Simulation summary

- SrSnAs2(100) (I4/mcm): r2SCAN+rVV10 surface energy 0.67 J/m²